First-principles data

1. monoclinic Al3Ga3InP7 in Cm: DFT-PBE (remark: doubtful: it includes the strain energy of another functional's geometry) energy of formation -0.5 eV per atom
2. LiMg2 in P-62m: DFT (LDA) density of states within about 0.2 eV of the Fermi level 0.410 states/eV per atom, energy relative to the P-3m1 structure -16.92 meV/atom
3. B3N2As in P63/mmc: rVV10 (remark: doubtful: the gap is so narrow that the bands may be crossed or inverted) calculated band gap 0.0 eV
4. pyrite-type PtAs2: DFT-PBE lattice constant a 6.059 Å, density 10.30 g/cm³, mean distance to the nearest neighbour 2.477 Å [lab value: a = 5.967 Å (pyrite type, X-ray diffraction), density 10.6 g/cm³ (sperrylite, natural mineral)]
5. InAlO3 in R3c: MACE-MPA-0 (machine-learned potential) bulk modulus 167 GPa
6. orthorhombic ordered PdGe0.5Si0.5 in Pmn2_1, biaxially strained by +0.75% in the (001) plane: DFT-PBEsol density of states within about 0.2 eV of the Fermi level 0.240 states/eV per atom, energy relative to the unstrained cell 1.038 meV/atom, mean in-plane stress, positive in tension 1.499 GPa
7. triclinic ordered Sn0.5Ge0.5Se0.5S1.5 in P1, -1% [001] uniaxial strain: DFT-PBE mean electron mass 0.32 electron masses
8. chalcopyrite BeSnAs2 in I-42d, +0.5% uniaxial strain along [110]: PBE0@PBE calculated band gap 1.8 eV